Calculated properties

According to r²SCAN+U, FeNbV2O8 (Imm2) has a formation energy of -2.4 eV per atom. At the r2SCAN level, Ca2TiF6 (Immm) shows a formation energy of -3.9 eV per atom.